First-principles data

| crystal | functional | remark | electronic dielectric constant | static dielectric constant |
|---|---|---|---|---|
| a-Bi0.55Pb0.45Ox | r²SCAN+rVV10 | a learned potential made the glass; the cells have voids | 5.30 | 25.1 |
| a-NbTaOx (Nb:Ta = 53:47) | r²SCAN+rVV10 | a learned potential made the glass; the cells have voids | 4.20 | 21.1 |
| a-La0.83Zr0.17Ox | r²SCAN+rVV10 | a learned potential made the glass | 4.40 | 29.8 |
| a-Al0.77Si0.23Ox | r²SCAN+rVV10 | a learned potential made the glass | 2.67 | 7.80 |
| a-Se0.92P0.08 | r²SCAN+rVV10 | a learned potential made the glass | 7.19 | 9.51 |
| amorphous hafnium aluminum oxynitride (Hf0.7Al0.3O0.74N0.74) | r²SCAN+rVV10 | a learned potential made the glass | 5.41 | 22.3 |
| amorphous arsenic-selenium (10 at.% As and 90 at.% Se) | r²SCAN+rVV10 | a learned potential made the glass | 7.56 | 9.41 |
| a-SnZrOx (Sn:Zr = 73:27) | r²SCAN+rVV10 | a learned potential made the glass | 4.22 | 15.7 |